DFT-PBEsol gives NaLiCO3 (space group C2/m) a density of 2.312 g/cm³, a mean distance to the nearest neighbour of 1.584 Å, a lattice constant a of 8.424 Å, a lattice constant b of 5.446 Å, a lattice constant c of 5.915 Å and a β of the conventional cell of 107.8 °.

DFT-PBE predicts that Hf2GeSi3N8 (space group Pm) has a density of 5.783 g/cm³, a mean distance to the nearest neighbour of 1.808 Å, a lattice constant a of 7.988 Å, a lattice constant b of 3.112 Å, a lattice constant c of 8.012 Å and a β of the conventional cell of 115.5 °.

DFT-r2SCAN gives YScB4 (space group Pmmm) a density of 4.393 g/cm³, a mean distance to the nearest neighbour of 2.087 Å, a mean distance from Y to its 12 nearest neighbours of 2.654 Å and a mean distance from Sc to its 12 nearest neighbours of 2.606 Å.

DFT-r2SCAN gives Ta6NbSbN8O8 (space group P1) a density of 7.872 g/cm³, a mean distance to the nearest neighbour of 1.941 Å, a lattice constant a of 6.806 Å, a lattice constant b of 7.740 Å, a lattice constant c of 7.772 Å and a mean distance from Nb to its 6 nearest neighbours of 2.039 Å.